formula; space group; case; functional; remark; result
Ti4Mo3; C2/m; +3% biaxial strain in the (100) plane; GGA-PBEsol; -; "strain energy 16.44 meV per atom; ⟨σ_∥⟩ (tension positive) 5.658 GPa"
trigonal Mg3Zn3S4Se2; P3m1, trigonal; +2% uniaxial strain along [1-100], other dimensions held; PET-MAD-S 1.6 (machine-learned potential); -; "strain energy 2.574 meV per atom; σ_uniaxial (tensile > 0) 1.847 GPa"
monoclinic Nb12O29; -; -0.8% biaxial strain in the (100) plane; SevenNet-l3i5 (machine-learned potential); -; "strain energy 1.370 meV per atom; ⟨σ_∥⟩ (tension positive) -1.872 GPa"
Fe3Co3Ni; I4mm; +1.2% biaxial strain in the (110) plane; EAM (force field); -; "strain energy 0.652 meV per atom; ⟨σ_∥⟩ (tension positive) 0.672 GPa"
tetragonal Hf2Ge; I4/mcm, tetragonal; +1% uniaxial strain along [001]; r2SCAN meta-GGA; -; "strain energy 1.397 meV per atom; σ_uniaxial (tensile > 0) 2.343 GPa"
In5C3N; P63mc; -1.5% biaxial strain in the (10-10) plane; GGA-PBEsol; -; "strain energy 4.007 meV per atom; ⟨σ_∥⟩ (tension positive) -2.715 GPa"
RuCu3Al5; I-4m2; -2.4% uniaxial strain along [100]; PET-OMat-S (machine-learned potential); -; "strain energy 1.403 meV per atom; σ_uniaxial (tensile > 0) -1.105 GPa"
TiWO5; Amm2; -2% biaxial strain in the (010) plane; r2SCAN meta-GGA; doubtful; strain energy 17.24 meV per atom